Simulation summary

Q: What does rev-vdW-DF2 give for triclinic VS3 [P-1, No. 2]?
A: The ρ_calc is 3.547 g cm⁻³, the average distance from each atom to its closest neighbor is 2.180 Å, the a is 4.846 Å, the b-axis length is 6.468 Å, the lattice constant c is 8.853 Å and the average nearest-neighbor distance around V (CN = 8) is 2.459 Å.

Task: estimate the DFT-r2SCAN result for hexagonal Sr2Zn2HgAl [P-6m2, No. 187].
Answer: ρ_calc 5.569 g cm⁻³, average distance from each atom to its closest neighbor 2.928 Å, a 4.645 Å, lattice constant c 8.513 Å, average nearest-neighbor distance around Zn (CN = 3) 2.682 Å and average nearest-neighbor distance around Hg (CN = 3) 2.682 Å

Task: estimate the DFT-PBEsol result for Zn2Cd2SSe2Te [Amm2].
Answer: ρ_calc 5.466 g cm⁻³, average distance from each atom to its closest neighbor 2.474 Å, a 4.149 Å, b-axis length 8.293 Å, lattice constant c 11.89 Å and average nearest-neighbor distance around Cd (CN = 4) 2.632 Å

Task: estimate the DFT-r2SCAN result for orthorhombic Ca3MgCuSe5 [Imm2, No. 44].
Answer: ρ_calc 4.276 g cm⁻³, average distance from each atom to its closest neighbor 2.793 Å, a 4.027 Å, b-axis length 5.762 Å, lattice constant c 20.18 Å and average nearest-neighbor distance around Mg (CN = 6) 2.837 Å

Q: What does DFT-PBEsol give for Ti3MnCr4 [Im-3m]?
A: The ρ_calc is 6.726 g cm⁻³, the average distance from each atom to its closest neighbor is 2.535 Å, the a is 5.855 Å, the average nearest-neighbor distance around Cr (CN = 8) is 2.535 Å and the average nearest-neighbor distance around Mn (CN = 8) is 2.535 Å.

Q: What does DFT-HSE06 give for orthorhombic MgBe5NiO8 [Immm, No. 71]?
A: The ρ_calc is 4.010 g cm⁻³, the average distance from each atom to its closest neighbor is 1.832 Å, the a is 5.251 Å, the b-axis length is 5.362 Å, the lattice constant c is 7.532 Å and the average nearest-neighbor distance around Mg (CN = 6) is 1.958 Å.

Q: What does DFT-HSE06 give for triclinic Cd6ZnHgS6Te2 [P1, No. 1]?
A: The ρ_calc is 5.316 g cm⁻³, the average distance from each atom to its closest neighbor is 2.536 Å, the a is 8.146 Å, the b-axis length is 8.167 Å, the lattice constant c is 8.472 Å and the average nearest-neighbor distance around Zn (CN = 4) is 2.474 Å.

Q: What does DFT-PBEsol give for orthorhombic Ti6Ag5Au3 [Amm2, No. 38]?
A: The ρ_calc is 10.24 g cm⁻³, the average distance from each atom to its closest neighbor is 2.745 Å, the a is 4.696 Å, the b-axis length is 4.696 Å, the lattice constant c is 20.84 Å and the average nearest-neighbor distance around Au (CN = 10) is 2.810 Å.

Q: What does DFT-r2SCAN give for orthorhombic Ta3Cu2 [Fmmm, No. 69]?
A: The ρ_calc is 14.25 g cm⁻³, the average distance from each atom to its closest neighbor is 2.679 Å and the average nearest-neighbor distance around Cu (CN = 14) is 2.866 Å.

Task: estimate the DFT-PBEsol result for monoclinic Cd5Hg7S12 [Pm, No. 6].
Answer: ρ_calc 6.448 g cm⁻³, average distance from each atom to its closest neighbor 2.534 Å, a 7.176 Å, b-axis length 4.154 Å, lattice constant c 20.45 Å and β (conventional cell) 96.69 deg

Q: What does DFT-r2SCAN give for monoclinic MgCd3SeTe3 [Pm, No. 6]?
A: The ρ_calc is 5.161 g cm⁻³, the average distance from each atom to its closest neighbor is 2.728 Å, the a is 7.852 Å, the b-axis length is 4.550 Å, the lattice constant c is 7.856 Å and the β (conventional cell) is 109.3 deg.

Task: estimate the DFT-HSE06 result for tetragonal Cs6KNaS4 [I-42m, No. 121].
Answer: ρ_calc 3.273 g cm⁻³, average distance from each atom to its closest neighbor 3.376 Å, a 7.950 Å, lattice constant c 15.86 Å, average nearest-neighbor distance around K (CN = 4) 3.464 Å and average nearest-neighbor distance around Na (CN = 4) 3.283 Å

Task: estimate the DFT-PBEsol result for orthorhombic Mg3Pd5AuZn3 [Imm2, No. 44].
Answer: ρ_calc 9.369 g cm⁻³, average distance from each atom to its closest neighbor 2.675 Å, a 4.085 Å, b-axis length 12.19 Å, lattice constant c 7.106 Å and average nearest-neighbor distance around Pd (CN = 12) 2.758 Å

Task: estimate the DFT-HSE06 result for tetragonal BaSrCa2Te8 [P422, No. 89].
Answer: ρ_calc 5.383 g cm⁻³, average distance from each atom to its closest neighbor 2.989 Å, a 6.980 Å, lattice constant c 8.395 Å, average nearest-neighbor distance around Ba (CN = 8) 3.548 Å and average nearest-neighbor distance around Sr (CN = 8) 3.465 Å

Task: estimate the DFT-HSE06 result for monoclinic Cd4ZnSe3S2 [C2, No. 5].
Answer: ρ_calc 5.156 g cm⁻³, average distance from each atom to its closest neighbor 2.495 Å, a 13.24 Å, b-axis length 5.954 Å, lattice constant c 9.385 Å and β (conventional cell) 134.7 deg

Q: What does DFT-r2SCAN give for orthorhombic WCoRh7 [Fmm2, No. 42]?
A: The ρ_calc is 13.01 g cm⁻³, the average distance from each atom to its closest neighbor is 2.637 Å, the a is 3.801 Å, the b-axis length is 11.36 Å, the lattice constant c is 11.39 Å and the average nearest-neighbor distance around Rh (CN = 12) is 2.689 Å.

Q: What does DFT-HSE06 give for CsRbK2Pt2Te4 [C2]?
A: The ρ_calc is 5.622 g cm⁻³, the average distance from each atom to its closest neighbor is 3.041 Å, the a is 9.123 Å, the b-axis length is 10.76 Å, the lattice constant c is 8.032 Å and the β (conventional cell) is 116.2 deg.

Task: estimate the DFT-r2SCAN result for Ag6InAu [P4/mmm].
Answer: ρ_calc 11.14 g cm⁻³, average distance from each atom to its closest neighbor 2.916 Å, average nearest-neighbor distance around In (CN = 12) 2.947 Å and average nearest-neighbor distance around Au (CN = 12) 2.923 Å

Task: estimate the DFT-HSE06 result for tetragonal RbHI2 [I4/mcm, No. 140].
Answer: ρ_calc 3.575 g cm⁻³, average distance from each atom to its closest neighbor 2.395 Å, a 8.226 Å, lattice constant c 9.342 Å and average nearest-neighbor distance around Rb (CN = 8) 3.862 Å

Q: What does DFT-r2SCAN give for Hf2WGa3 [R-3m]?
A: The ρ_calc is 12.20 g cm⁻³, the average distance from each atom to its closest neighbor is 2.757 Å, the a is 5.227 Å, the lattice constant c is 12.95 Å and the average nearest-neighbor distance around Ga (CN = 6) is 2.620 Å.

Task: estimate the HSE06+D3 result for ZrSSe [Cm].
Answer: ρ_calc 4.529 g cm⁻³, average distance from each atom to its closest neighbor 2.589 Å, a 13.91 Å, b-axis length 3.717 Å, lattice constant c 8.985 Å and β (conventional cell) 106.7 deg

Q: What does DFT-r2SCAN give for orthorhombic Sr4Cu2O4BrClI2 [Amm2, No. 38]?
A: The ρ_calc is 5.000 g cm⁻³, the average distance from each atom to its closest neighbor is 2.504 Å, the a is 5.654 Å, the b-axis length is 5.654 Å, the lattice constant c is 18.92 Å and the average nearest-neighbor distance around Cl (CN = 5) is 3.011 Å.

Task: estimate the DFT-r2SCAN result for rhombohedral In5Ga3NAs7 [R3, No. 146].
Answer: ρ_calc 6.077 g cm⁻³, average distance from each atom to its closest neighbor 2.413 Å, a 10.04 Å, lattice constant c 12.41 Å, mean Ga NN distance 2.095 Å and mean In NN distance 2.514 Å

Task: estimate the DFT-r2SCAN result for monoclinic Sc2HfTiIr3 [Cm, No. 8].
Answer: ρ_calc 11.59 g cm⁻³, average distance from each atom to its closest neighbor 2.720 Å, average nearest-neighbor distance around Hf (CN = 7) 2.727 Å and average nearest-neighbor distance around Ti (CN = 7) 2.717 Å

Q: What does DFT-HSE06 give for monoclinic YBi2Cu3O6 [C2/m, No. 12]?
A: The ρ_calc is 6.660 g cm⁻³, the average distance from each atom to its closest neighbor is 1.956 Å, the a is 6.283 Å, the b-axis length is 10.88 Å, the lattice constant c is 6.152 Å and the β (conventional cell) is 109.9 deg.

Task: estimate the DFT-r2SCAN result for Y2RhPd [I4/mmm].
Answer: ρ_calc 7.784 g cm⁻³, average distance from each atom to its closest neighbor 2.993 Å and average nearest-neighbor distance around Y (CN = 8) 2.993 Å

Q: What does DFT-HSE06 give for cubic BaRa3F8 [Pm-3m, No. 221]?
A: The ρ_calc is 6.267 g cm⁻³, the average distance from each atom to its closest neighbor is 2.726 Å, the a is 6.352 Å, the average nearest-neighbor distance around Ra (CN = 8) is 2.763 Å and the average nearest-neighbor distance around Ba (CN = 8) is 2.714 Å.

Task: estimate the DFT-r2SCAN result for monoclinic Ag2Sb2Se5S [Cm, No. 8].
Answer: ρ_calc 5.395 g cm⁻³, average distance from each atom to its closest neighbor 2.583 Å, a 14.94 Å, b-axis length 3.929 Å, lattice constant c 9.971 Å and β (conventional cell) 111.2 deg

Task: estimate the DFT-r2SCAN result for monoclinic Ba6Sn3Al2In [Cm, No. 8].
Answer: ρ_calc 4.153 g cm⁻³, average distance from each atom to its closest neighbor 3.115 Å, a 8.132 Å, b-axis length 14.08 Å, lattice constant c 9.815 Å and β (conventional cell) 106.3 deg

Task: estimate the DFT-PBEsol result for monoclinic VMoSn3Te10 [Cm, No. 8].
Answer: ρ_calc 6.980 g cm⁻³, average distance from each atom to its closest neighbor 2.774 Å, a 14.63 Å, b-axis length 3.760 Å, lattice constant c 15.78 Å and β (conventional cell) 102.7 deg

Q: What does DFT-HSE06 give for triclinic Sr2BiSbV2O10 [P1, No. 1]?
A: The ρ_calc is 4.938 g cm⁻³, the average distance from each atom to its closest neighbor is 1.888 Å, the a is 5.876 Å, the b-axis length is 7.083 Å, the lattice constant c is 7.233 Å and the average nearest-neighbor distance around Bi (CN = 5) is 2.282 Å.

Task: estimate the DFT-r2SCAN result for SnGe2N4 [Fd-3m].
Answer: ρ_calc 6.881 g cm⁻³, average distance from each atom to its closest neighbor 2.021 Å, a 8.517 Å, average nearest-neighbor distance around Ge (CN = 4) 2.015 Å and average nearest-neighbor distance around Sn (CN = 4) 2.055 Å